Q: What does r2SCAN give for Si on the N site complexed with Mg replacing Si in β-Si3N4 (space group P6_3/m) (charge +3, C1 but nearly Cs symmetry, local vibrational mode: the highest of 2, mainly a stretch of N-Si) (remark: may depend on the cell's size and k-points; may lie within the host's longitudinal optical band)?
A: The normalized kinetic energy distribution (KED) weight in the mode for a neighboring N atom 1.67 Å away from the defect's Si is 0.57 and the kinetic energy distribution (KED) fraction for the Si atom in the defect is 0.11.

Q: What does r2SCAN give for N replacing O complexed with In replacing Hf in m-HfO2 (charge +4, at a 3-fold site of O, C1 symmetry, local vibrational mode: the highest of 3, mainly a stretch of O-N) (remark: the structure may be metastable in r2SCAN)?
A: The kinetic energy distribution (KED) fraction for the N atom in the defect is 0.57 and the normalized kinetic energy distribution (KED) weight in the mode for a neighboring O atom 1.25 Å away from the defect's N is 0.41.

Q: What does r2SCAN give for Si on Ga's site in wurtzite GaN (space group P63mc) (charge +1, C3v symmetry, local vibrational mode: the 2nd highest of 5, mostly of atoms other than the defect's Si) (remark: may lie within the host's longitudinal optical band)?
A: The kinetic energy distribution (KED) fraction for the most strongly contributing of 3 N atoms located 1.78 Å from the defect Si is 0.41, the fractional contribution to the mode's kinetic energy from the 2nd largest contributor of 3 nitrogen atoms 1.78 Å from the defect's silicon is 0.18, the fraction of the mode's kinetic energy on an N atom 1.78 Å from the defect's Si (3rd largest fraction among 3 such atoms) is 0.17 and the kinetic energy distribution (KED) fraction for the Si atom in the defect is 0.08.

Task: estimate the r2SCAN result for F replacing O complexed with C replacing Si in α-quartz SiO2 (space group P3_221) (charge -1, C1 symmetry, local vibrational mode: the highest of 3, in a phonon gap).
Answer: normalized kinetic energy distribution (KED) weight in the mode for a neighboring O atom 1.42 Å away from the defect's C 0.32, normalized kinetic energy distribution (KED) weight in the mode for a neighboring O atom 1.40 Å away from the defect's C 0.21, kinetic energy distribution (KED) fraction for the C atom in the defect 0.13, normalised kinetic energy distribution (KED) weight of the Si atom contributing more to the mode out of 2 nearby 0.09 and fraction of the mode's kinetic energy on a nearby Si atom (smaller contribution of 2 such atoms) 0.05

Q: What does r2SCAN give for a H interstitial defect complexed with a Si-site vacancy in 4H-SiC (4H polytype, charge -1, C3v symmetry, local vibrational mode: the 3rd highest of 3, mostly of atoms other than the defect's H, in a phonon gap) (remark: the ground state's spin is unsure)?
A: The kinetic energy distribution (KED) fraction for one carbon atom 1.10 Å from the defect's hydrogen is 0.34, the normalized kinetic energy distribution (KED) weight of the Si atom contributing most to the mode out of 3 nearby is 0.11, the mode kinetic energy fraction on the 2nd-largest contributor of 3 nearby Si atoms is 0.11, the mode kinetic energy fraction on the 3rd-largest contributor of 3 nearby Si atoms is 0.11 and the kinetic energy distribution (KED) fraction for the H atom in the defect is 0.03.

Q: What does r2SCAN give for a Cl interstitial defect complexed with a substitutional S dopant in diamond cubic Si (space group Fd-3m) (charge +1, Cs symmetry, local vibrational mode: the only one, mainly a stretch of Si-Cl)?
A: The kinetic energy distribution (KED) fraction for the Cl atom in the defect is 0.54, the kinetic energy distribution (KED) fraction for one silicon atom 2.04 Å from the defect's chlorine is 0.42, the kinetic energy distribution (KED) fraction for the S atom in the defect is 0.02 and the vibration angle of the defect's Cl atom from a ⟨111⟩ direction is 1 degrees.

Task: estimate the r2SCAN result for N replacing O complexed with Cl replacing O in α-Al2O3 (charge 0, C1 symmetry, local vibrational mode: the only one).
Answer: kinetic energy distribution (KED) fraction for the N atom in the defect 0.72, KE(Al)/KE(mode) for Al at 1.83 Å from defect N (higher ratio of 2 such atoms) 0.06, proportion of the vibrational mode's kinetic energy carried by an Al neighbour 1.83 Å away from the N of the defect (lesser share of 2 such neighbours) 0.04 and angle between the c axis and the displacement of the defect N atom 47 degrees